Simulation summary

RhNaK2H6 [P-3m1] by BLYP => G_Hill 8.53 GPa, VRH Young's modulus 20.87 GPa, elastic stiffness constant C11 27.83 GPa, elastic stiffness constant C12 6.89 GPa, elastic stiffness constant C13 -0.20 GPa, elastic stiffness constant C33 45.02 GPa
Cd5ZnTe2S2Se2 [Cm] by Stillinger-Weber (force field) => G_Hill 29.02 GPa, VRH Young's modulus 74.05 GPa, maximum phonon frequency at Γ (simulation cell) 398.8 1/cm, ΔE_mix vs. Cm Cd5ZnS4Se2 and Cm Cd5ZnTe4Se2 22.70 meV/atom, ν (Hill average) 0.276, longitudinal wave speed c_L in a polycrystal 4.117 km s⁻¹